{"compound": "ordered LaPt2Ga0.5Al1.5", "space_group": "P-4m2", "method": "HSE06", "volume [Å³/atom]": 19.4}
{"compound": "Nb2HfP", "space_group": "Cmcm", "system": "external pressure of 20 GPa", "method": "MACE-MPA-0 (machine-learned potential)", "volume [Å³/atom]": 15.9}
{"compound": "Hf3Zr3RuBi2", "space_group": "P-62m", "method": "LDA", "volume [Å³/atom]": 21.2}
{"compound": "MgPb2ZnTe4", "space_group": "P3m1", "method": "PBEsol", "volume [Å³/atom]": 37.0}